Within HISS, a free-standing 2D crystal of HgI₂ (mercuric iodide) is found to have a theoretical widest gap near the Fermi level of 3.251 eV and a theoretical gap between filled and empty levels of 3.251 eV.
The neutral Va_Co defect in Co1 Cs2 Pd2 S4 in Fmmm (36-atom cell) was studied in GW (G₀W₀@r²SCAN), where its theoretical widest gap near the Fermi level equals 1.232 eV and its theoretical gap between filled and empty levels equals 1.232 eV.
Within DFT (PBEsol), Ag1 O7 P2 Sc1 in C2 is found to have a theoretical widest gap near the Fermi level of 2.933 eV and a theoretical gap between filled and empty levels of 2.933 eV.
wurtzite ZnO in P63mc was studied in DSH, where its theoretical widest gap near the Fermi level equals 3.220 eV and its theoretical gap between filled and empty levels equals 3.220 eV. Measurements on it find a band gap of 3.35 eV (hexagonal).
KNaLi2S2 in P4mm was studied in HSE06 hybrid DFT, where its theoretical widest gap near the Fermi level equals 3.745 eV and its theoretical gap between filled and empty levels equals 3.745 eV.
Within r²SCAN+rVV10, the Sb_Pb defect in Ba1 Hf2 O6 Pb1 in Amm2 (1 in 4) is found to have a theoretical widest gap near the Fermi level of 2.638 eV and a theoretical gap between filled and empty levels of 1.116 eV.
Within optB86b-vdW, Pb7 S5 Se1 Te1 in Cm is found to have a theoretical widest gap near the Fermi level of 0.442 eV and a theoretical gap between filled and empty levels of 0.442 eV.
B-niobium pentoxide was studied in GW (G₀W₀@r²SCAN), where its theoretical widest gap near the Fermi level equals 4.070 eV and its theoretical gap between filled and empty levels equals 4.070 eV. When Nb2O5 (U3O8 type) is measured, the band gap is 3.3 eV.
Within HSE06 hybrid DFT, a neutral Ag vacancy (12-fold site) in Ag3AuS2 in C2/c (24-atom cell) is found to have a theoretical widest gap near the Fermi level of 1.699 eV and a theoretical gap between filled and empty levels of 0.000 eV.
Within HSE06 hybrid DFT, the Al_Zn defect (site 5 of 8) in Se1 Te7 Zn8 in P3m1 (1 in 24) (remark: doubtful: the k-mesh, or the interpolation on it, may be too coarse) is found to have a theoretical widest gap near the Fermi level of 1.287 eV.
Within MGGAC, Rb substituting for Ba in Ba2MgTeO6 in Fm-3m (1 in 8) is found to have a theoretical widest gap near the Fermi level of 3.357 eV and a theoretical gap between filled and empty levels of 0.000 eV.
A neutral Sc vacancy (site 1 of 2) in ScAlN2 in R3m (32-atom cell) was studied in evGW0@r²SCAN, where its theoretical widest gap near the Fermi level equals 1.435 eV and its theoretical gap between filled and empty levels equals 1.194 eV.